DFT results

With DFT (r2SCAN), we obtain for (10-10) cleavage with V replacing Ta atoms at the fracture plane in tantalum(III) nitride (space group P-6m2, hexagonal) (WC-type structure, 2.95 V per nm² or 1 per 4 primitive surface cells, neutral cell, cleaved between planes 1.70 Å apart, N-terminated on one side and Ta-terminated on the other) (remark: not checked against measurements; r2SCAN probably overstates the clean faces' magnetism) a change in work of separation per V solute atom vs. the undoped crystal, without surface relaxation of -0.89 eV, a σ_max of the rigid traction–separation curve of 58.9 GPa and a change in peak cohesive stress (σ_max − σ_max,pure)/σ_max,pure of -6.4 %.
With PBEsol on rescaled r2SCAN geometries, we obtain for (0001) cleavage with V replacing Ru atoms at the fracture plane in elemental ruthenium (space group P6_3/mmc, hexagonal) (Γ_V = 3.95 nm⁻² (1 per 4 primitive 2D cells), cell charge q = 0, cleaved between atomic planes spaced by 2.13 Å) (remark: not checked against measurements; may be of another magnetic state) a change in work of separation per V solute atom vs. the undoped crystal, without surface relaxation of 0.10 eV, a peak cohesive stress in unrelaxed cleavage, approximated by the stress at r2SCAN's peak-stress opening of 41.9 GPa and a peak traction change Δσ_max/σ_max,0 relative to the pure crystal (estimated at the r²SCAN peak opening) of -0.4 %.